Simulation summary

compound; symmetry; functional; result
LiTlCdTe2; #12; HSE06; computed E_gap 2.00 eV
BiAlTaO6; #149; r2SCAN; "mean Bader charge on bismuth atoms 2.30 e; mean Bader charge on aluminum atoms 2.59 e; mean Bader charge on tantalum atoms 3.01 e; mean Bader charge on oxygen atoms -1.32 e"
AlBO3; Pnma; r2SCAN; r2SCAN-calculated gap in the absence of spin-orbit effects 6.48 eV
La2Y3Sn4; #14; r2SCAN; "Drude plasma frequency 1.68 eV; √⟨v_F²⟩ 2.51 ×10⁵ m/s; interconnect figure of merit ρλ 46.5 ×10⁻¹⁶ Ω m²; ωp,min 1.17 eV; largest principal plasma frequency 2.04 eV; ρ0λ along the best axis 32.5 ×10⁻¹⁶ Ω m²"